Computed values

orthorhombic Hg₄PbS₅ (space group Imm2); MACE-MPA-0 (machine-learned potential); formation enthalpy: -0.16 eV per atom
monoclinic Sr₄GeTeI₂ (space group P2/m); rev-vdW-DF2; formation enthalpy: -1.44 eV per atom
orthorhombic SnCuAg₂ (space group Amm2); SevenNet-l3i5 (machine-learned potential); formation enthalpy: 0.16 eV per atom
orthorhombic Pt₂YLa (space group Amm2); SevenNet-0 (machine-learned potential); formation enthalpy: -1.21 eV per atom
cubic GaNiMo₂ (space group F4̄3m); PET-OMat-S (machine-learned potential); formation enthalpy: 0.10 eV per atom
tetragonal InAgAuSn (space group I4̄m2); RPA@r²SCAN; formation enthalpy: 0.01 eV per atom
Sr2CdPAs (space group P21/m); r2SCAN; formation enthalpy: -1.05 eV per atom
Pb2SnNbO6 (space group R3m); SevenNet-l3i5 (machine-learned potential); formation enthalpy: -1.64 eV per atom
rhombohedral SnKAs (space group R3m); MS2; formation enthalpy: -0.41 eV per atom
monoclinic ScLuLa₂O₆ (space group P2₁/c); PBEsol; formation enthalpy: -3.57 eV per atom
cubic ordered Mg₀.₅Zn₀.₅La (space group Fm3̄m); WC; formation enthalpy: -0.11 eV per atom
trigonal Cu₂HgS₂Te (space group P3m1); PET-MAD-S 1.6 (machine-learned potential); formation enthalpy: -0.15 eV per atom
cubic MnAuPt₆ (space group Fm3̄m); SCAN+rVV10 (remark: not the ground state); formation enthalpy: -0.22 eV per atom
tetragonal NbAlSr₂O₆ (space group I4/m); MACE-MPA-0+D3(BJ) (machine-learned potential); formation enthalpy: -3.21 eV per atom
triclinic ordered TlInBr₀.₅Cl₂.₅ (space group P1); r2SCAN; formation enthalpy: -1.20 eV per atom
tetragonal ScCuSe₂ (space group P4/mmm); LDA; formation enthalpy: -0.97 eV per atom
Ag2GeSTe2 (space group P3m1); HSE06; formation enthalpy: 0.00 eV per atom
orthorhombic LiKTe (space group Pnma); r²SCAN+SOC; formation enthalpy: -1.23 eV per atom
cubic ordered KBaAs₀.₇₅P₀.₂₅ (space group P4̄3m); PBEsol; formation enthalpy: -0.75 eV per atom
tetragonal AuCuZr₈Hf₂ (space group I4/mmm); r²SCAN+SOC; formation enthalpy: -0.11 eV per atom
rhombohedral ordered Mg₀.₂Cd₀.₈Te (space group R3m); SG4; formation enthalpy: -0.42 eV per atom
tetragonal SnZn₄Te₅ (space group I4/mmm); HSE06; formation enthalpy: -0.25 eV per atom
tetragonal Mg₃CaSr₂ (space group P4/mmm); revTPSS; formation enthalpy: -0.06 eV per atom
monoclinic Al₂SSe₂ (space group Cm); r2SCAN; formation enthalpy: -1.08 eV per atom
tetragonal Ga₃BN₂P₂ (space group P4̄m2); HSE06 (remark: doubtful: it includes the strain energy of another functional's geometry); formation enthalpy: -0.35 eV per atom
hexagonal AlPdMg₂ (space group P6₃/mmc); PET-OMat-S (machine-learned potential); formation enthalpy: -0.50 eV per atom
monoclinic ordered Sr₂PCl₀.₅Br₀.₅ (space group P2/m); LDA (remark: doubtful: it includes the strain energy of another functional's geometry); formation enthalpy: -1.74 eV per atom
RhAl3 (space group Pm-3n); r2SCAN; formation enthalpy: -0.64 eV per atom
monoclinic Ta₃ZrSi₃GeTe₄ (space group Cm); rVV10; formation enthalpy: -0.35 eV per atom
Ni2PtPd (space group P4/mmm); r²SCAN+rVV10 (remark: doubtful: it includes the strain energy of another functional's geometry); formation enthalpy: -0.05 eV per atom
tetragonal IrZrCa (space group P4/nmm); SOGGA11; formation enthalpy: -0.70 eV per atom
tetragonal ordered Cd₀.₅Zn₀.₅Te (space group P4̄m2); PBEsol; formation enthalpy: -0.37 eV per atom